## tetragonal CaO₂ (space group #139), under 4 GPa pressure
HSE results
(V − V_0)/V_0: -5.202 %

## rhombohedral W₅Al₂C₃ (space group #166), under 10 GPa pressure
r²SCAN results
(V − V_0)/V_0: -3.673 %

## SiGeC2 (space group P3m1), at 4 GPa
HSE results
(V − V_0)/V_0: -1.786 %

## infinite-layer GdNiO₂, under 12 GPa pressure
GGA-PBEsol results
(V − V_0)/V_0: -5.941 %

## PbTiGeO5 (space group C2/c), at 16 GPa
r²SCAN results
(V − V_0)/V_0: -10.06 %

## rhombohedral Si₇Ge₂Sn₅ (space group #160), under 4 GPa pressure
r²SCAN results
(V − V_0)/V_0: -5.130 %

## rhombohedral B₂Al₅P₇ (space group #160), under 8 GPa pressure
r²SCAN results
(V − V_0)/V_0: -6.827 %

## tetragonal Na₅CuN₂ (space group #139), under 6 GPa pressure
r²SCAN results
(V − V_0)/V_0: -13.68 %